First-principles data

Task: estimate the HSE06 result for a Si dangling bond (backed by three Si) with added CH3 near the interface of SiO2 on Si0.75Ge0.25(001) strained to Si (0.8 Å into the Si0.75Ge0.25 from interface 2) (remark: one site in one model; the site was built around H, so may be tight; a lower structure may be missing; its depth differs with its charge; not checked against measurements).
Answer: passivation reaction energy (negative if exothermic) exchanging atoms with graphite and H2 molecules (Fermi level at mid-gap of Si0.75Ge0.25) -1.23 eV and passivation energy E_pass (CH4 in, 1/2 H2 out, negative = exothermic) at midgap Fermi level of Si0.75Ge0.25 0.14 eV